Formula & Symmetry & System & Theory & Remark & Result \\
\hline
Bi6 O18 Te1 Ti3 & P1 & vacant oxygen site, position 1a, x/a = 0.39, y/b = 0.04, z/c = 0.91 & r2SCAN with HSE06 band edges & further charges may be stable & zero phonon line (hole capture at charge 0) 3.15 eV; relaxation energy (hole capture at charge 0) 1.11 eV; mean phonon energy (hole capture at charge 0) 33 meV; classical barrier to nonradiative capture (hole capture at charge 0) 0.93 eV; emission peak if radiative (hole capture at charge 0) 2.03 eV; emission width at 300 K (hole capture at charge 0) 0.60 eV \\
Er1 Na1 O2 & C2/c & oxygen-site nitrogen, on the 8f position with (x, y, z) = (0.23, 0.31, 0.71) & r2SCAN with HSE06 band edges & - & zero phonon line (electron capture at charge 0) 3.38 eV; relaxation energy (electron capture at charge 0) 1.16 eV; mean phonon energy (electron capture at charge 0) 46 meV; lower bound on the Huang Rhys factor (electron capture at charge 0) 25.4; classical barrier to nonradiative capture (electron capture at charge 0) 1.06 eV; emission peak if radiative (electron capture at charge 0) 2.22 eV \\